GGA-PBEsol run on ordered CdS0.5Se0.5 [P3m1, No. 156] finished: lowest optical-branch frequency at the BZ center (negative for an imaginary mode) = 36.59 cm-1
optB88-vdW run on InOCl, sheet, +1.2% biaxial strain in its plane finished: lowest optical-branch frequency at the BZ center (negative for an imaginary mode) = 60.72 cm-1
PET-OMat-S+D3(BJ) (machine-learned potential) run on Hf3Si3N8 [Imm2] finished: lowest optical-branch frequency at the BZ center (negative for an imaginary mode) = 72.31 cm-1
GGA-PBE run on GaYN2 [P-6m2, No. 187] finished: lowest optical-branch frequency at the BZ center (negative for an imaginary mode) = -273.3 cm-1
r²SCAN run on Pt2Si [Fm-3m, No. 225] finished: lowest optical-branch frequency at the BZ center (negative for an imaginary mode) = 161.8 cm-1
MACE-MPA-0 (machine-learned potential) run on Nb3AlN4 [Pm-3m] finished: lowest optical-branch frequency at the BZ center (negative for an imaginary mode) = -334.9 cm-1
PET-OMAD-S (machine-learned potential) run on ordered HgS0.5Se0.5 [P3m1, No. 156] finished: lowest optical-branch frequency at the BZ center (negative for an imaginary mode) = 20.22 cm-1
GGA-PBEsol run on Ag5CdSn2 [Pmm2] finished: lowest optical-branch frequency at the BZ center (negative for an imaginary mode) = 49.53 cm-1
GGA-PBEsol run on CdZn2STe2 [Cm] finished: lowest optical-branch frequency at the BZ center (negative for an imaginary mode) = 42.44 cm-1
PET-OMat-S (machine-learned potential) run on ordered Mg0.5Cd0.5Te0.25Se0.75 [R3m, No. 160] finished: lowest optical-branch frequency at the BZ center (negative for an imaginary mode) = 27.40 cm-1
r²SCAN run on NbSiC2 [P3m1, No. 156] finished: lowest optical-branch frequency at the BZ center (negative for an imaginary mode) = 87.32 cm-1
PET-OMat-S (machine-learned potential) run on Ag3Ni3Sn2 [Pm, No. 6] finished: lowest optical-branch frequency at the BZ center (negative for an imaginary mode) = 48.80 cm-1
SCAN run on alpha-GeTe [R3m] finished: lowest optical-branch frequency at the BZ center (negative for an imaginary mode) = 77.30 cm-1
GGA-PBEsol run on stannite-type Cu2CdSiTe4, at p = 8 GPa finished: lowest optical-branch frequency at the BZ center (negative for an imaginary mode) = 15.17 cm-1
GGA-PBEsol run on ordered Zr0.25Ti0.75O2 [P2/m, No. 10], biaxially strained by -1% in the (010) plane finished: lowest optical-branch frequency at the BZ center (negative for an imaginary mode) = -111.6 cm-1, average ε∞ = 7.191, direction-averaged n(0) = 2.682
SevenNet-l3i5 (machine-learned potential) run on Ca5OTe4 [I4/mmm] finished: lowest optical-branch frequency at the BZ center (negative for an imaginary mode) = -191.9 cm-1
GGA-PBEsol run on ordered Cd0.5Hg0.5Se [P-4m2, No. 115], (001) in-plane biaxial strain of +1%, no out-of-plane cell relaxation finished: lowest optical-branch frequency at the BZ center (negative for an imaginary mode) = 29.28 cm-1
MACE-MPA-0 (machine-learned potential) run on Ba3ZrRu2O9 [P-3m1] finished: lowest optical-branch frequency at the BZ center (negative for an imaginary mode) = 94.15 cm-1
GGA-PBEsol run on ordered NaIn0.5Al0.5 [F-43m, No. 216] finished: lowest optical-branch frequency at the BZ center (negative for an imaginary mode) = 131.8 cm-1
GGA-PBE run on In3P2As [P3m1, No. 156] finished: lowest optical-branch frequency at the BZ center (negative for an imaginary mode) = 40.92 cm-1
GGA-PBE run on ordered ZnS0.5Se0.5 [P3m1, No. 156] finished: lowest optical-branch frequency at the BZ center (negative for an imaginary mode) = 59.33 cm-1
r²SCAN run on ordered PbS0.5Se0.5 [R-3m, No. 166], (0001) in-plane biaxial strain of +1.5%, no out-of-plane cell relaxation finished: lowest optical-branch frequency at the BZ center (negative for an imaginary mode) = -31.63 cm-1
AM05 run on KMgAs [P4/nmm] finished: lowest optical-branch frequency at the BZ center (negative for an imaginary mode) = 100.0 cm-1
PET-OMAD-S (machine-learned potential) run on InGaAlP3 [Imm2, No. 44] finished: lowest optical-branch frequency at the BZ center (negative for an imaginary mode) = 67.99 cm-1
Tersoff (force field) run on 3C-SiC [F-43m], +3% biaxial strain in the (001) plane, other dimensions held finished: lowest optical-branch frequency at the BZ center (negative for an imaginary mode) = 893.0 cm-1
PET-OMAD-S (machine-learned potential) run on RuWN2 [R-3m] finished: lowest optical-branch frequency at the BZ center (negative for an imaginary mode) = -268.1 cm-1
r²SCAN run on Mg3Sb2P4 [P-43m], +1.2% biaxial strain in the (001) plane finished: lowest optical-branch frequency at the BZ center (negative for an imaginary mode) = 75.05 cm-1
GFN1-xTB (tight binding) run on GaAl2As3 [I-4m2, No. 119], +2% [001] uniaxial strain finished: lowest optical-branch frequency at the BZ center (negative for an imaginary mode) = 58.54 cm-1
GGA-PBEsol run on MoS2, 2D sheet finished: lowest optical-branch frequency at the BZ center (negative for an imaginary mode) = 285.7 cm-1
PET-OMat-S (machine-learned potential) run on Hg3Se2Te [P3m1, No. 156] finished: lowest optical-branch frequency at the BZ center (negative for an imaginary mode) = 18.71 cm-1
GGA-PBE run on ordered Sc0.25In0.25Ga0.5N [Pm, No. 6], +4.5% [100] uniaxial strain finished: lowest optical-branch frequency at the BZ center (negative for an imaginary mode) = 99.87 cm-1
PET-OMAD-S (machine-learned potential) run on YGa2N3 [P-3m1, No. 164] finished: lowest optical-branch frequency at the BZ center (negative for an imaginary mode) = -131.8 cm-1